BiAcRb₂S₄ in P2/m was studied in mTASK, where its CBM effective mass equals 0.50 m₀.

ordered AlP₀.₄As₀.₆ in I-4m2 was studied in DFT (PBEsol) (remark: doubtful), where its CBM effective mass equals 0.32 m₀.

Within r2SCAN meta-GGA, AgBS₂ in I-42d is found to have a CBM effective mass of 0.37 m₀.

Within HSE06 hybrid DFT, Al₃InAsSb₃ in Pm is found to have a CBM effective mass of 0.12 m₀.

Within r2SCAN meta-GGA, Mg2SbAsO6 in Cmcm is found to have a CBM effective mass of 0.85 m₀.

Within r2SCAN meta-GGA, Bi₂Al₅AsSe₃ in Pmm2 is found to have a CBM effective mass of 0.17 m₀.

Ba2Ag5BiS6 in C2/m was studied in r2SCAN meta-GGA, where its CBM effective mass equals 0.60 m₀.

Within DFT (PBEsol), TaSrNO₂ in I4cm is found to have a CBM effective mass of 0.52 m₀.

NbTaO₂Br₄I₂ in Cm was studied in DFT (PBEsol) (remark: doubtful), where its CBM effective mass equals 3.99 m₀.

VMgO₂ in C2/m was studied in r2SCAN meta-GGA, where its CBM effective mass equals 1.21 m₀.

ZnHg₂Mg₃S₆ in P3m1 was studied in DFT (PBEsol), where its CBM effective mass equals 0.14 m₀.

Mg₂BaCs₂S₄ in C2/m was studied in DFT-LDA, where its CBM effective mass equals 0.31 m₀.

GaZnAsO in Pca2₁ was studied in HSE06 hybrid DFT, where its CBM effective mass equals 0.12 m₀.

CdPbBaO₂Cl₂ in Cm was studied in mBJ, where its CBM effective mass equals 0.95 m₀.

Within r2SCAN meta-GGA, Zn₅SSe₃Te in Imm2 is found to have a CBM effective mass of 0.14 m₀.

Within r²SCAN+D3(BJ), NaLiIn2O4 in I-4 is found to have a CBM effective mass of 0.33 m₀.